{"compound": "attack of OH⁻(aq) that breaks the Ga–O bond of Ga(OH)₂(H₂O)-OSi(OH)₃ (a cluster representing gallium silicate)", "system": "1 M etchant, +3 explicit H2O, hydrolytic cleavage", "method": "LC-ωPBE-D3(BJ)/SMD//B3LYP-D4", "remark": "this method missed its lab check; includes the metal's uptake of water; the metal may hold too few waters; forms with a further bridge, which can be much lower, were left out", "ΔG of the reactant complex vs. separated reactants (25 °C) [kJ mol⁻¹]": -64.2, "Gibbs energy of the transition state relative to the separated reactants (Ga-O breaks and 2 H transfers, 25 °C) [kJ/mol]": -0.6, "relative Gibbs energy of the post-reaction complex (25 °C, separated reactants as zero) [kJ mol⁻¹]": -50.2}
{"compound": "TiB₂", "space_group": "P6/mmm, #191", "system": "Mo in solid solution, Δμi ≤ 0 and vacancy E_f ≥ 0 as the only bounds on the rich limits, no limits from other compounds", "method": "PBEsol on r2SCAN geometries", "remark": "the same calculation in r2SCAN missed its lab check; may not be converged with the cell's size; this route is in doubt", "activation energy for Ti-vacancy-mediated diffusion at equilibrium under Ti-rich conditions, referenced to the most stable site [eV]": 12.61, "activation energy for Ti-vacancy-mediated diffusion at equilibrium under B-rich conditions, referenced to the most stable site [eV]": 9.22}
{"compound": "amorphous-phase Ru₃₅Si₆₅", "system": "quenched from the melt", "method": "PBEsol", "remark": "a learned potential made the glass", "DOS at the Fermi level [states/(eV atom)]": 0.26}
{"compound": "polar orthorhombic (Pca21) HfO2 with Gd on 6.25% of the cation sites and compensating vacancies on 1.56% of the O sites", "system": "(111) film at 0% biaxial strain, one quasi-random Hf30Gd2O63 cell, single domain, axis 1 the long one and 3 along the polarization as counted from fluorite", "method": "LDA", "remark": "not checked against measurements", "C11 [GPa]": 403, "C22 [GPa]": 396, "C33 [GPa]": 387, "C23 [GPa]": 135, "C13 [GPa]": 132, "C12 [GPa]": 165}
{"compound": "ZnGaInO₄", "space_group": "P2/m, #10", "system": "N_{O} defect, ordered cation arrangement, at the O site with 2 Ga and 2 Zn nearest neighbours, mean distance 1.99 Å, net magnetization 2 μB in charge state +1 and 1 μB in charge state 0, metastable structure in charge state 0", "method": "r2SCAN", "remark": "one charge is never the lowest (negative U); such energies were too low in their lab check", "vertical emission energy for radiative electron capture at charge state +1 [eV]": 1.04, "vertical optical transition energy for hole ionization at q = +1 [eV]": 0.76}
{"compound": "complex formed between SiCl(CH₃)₃ and Si(OOH)(OSiH₃)₃ before they react in the gas phase to yield Si(CH₃)₃(OOSi(OSiH₃)₃) and HCl", "system": "singlet; second reactant: a molecular model of a hydroperoxide; surface modeled: silica", "method": "r2SCAN-D4//ωB97X-D3(BJ)", "remark": "not checked against measurements", "H(298 K) − ΣH(free reactants, 298 K) [kJ mol⁻¹]": -28.2}
{"compound": "Nb", "space_group": "Im3̄m, #229", "method": "PBEsol + non-self-consistent spin-orbit coupling on rescaled r2SCAN geometries", "remark": "not checked against measurements", "area-normalised bulk conductance in the ballistic limit ([101̄] direction, 300 K) [×10¹⁵ S/m²]": 1.91}
{"compound": "elementary step AlH₂(acac)* → AlH₂* + acac* over the Ir(111) slab", "system": "acac: acetylacetonate", "method": "RPBE//rev-vdW-DF2", "remark": "this method puts whole depositions too far uphill; a bond is so stretched that an adsorbate may be little more than its pieces", "reaction energy at infinite separation of the adsorbed species [eV]": 2.29}